## monoclinic Li5InO4 (P2/m, monoclinic)
TPSS results
computed band gap: 3.27 eV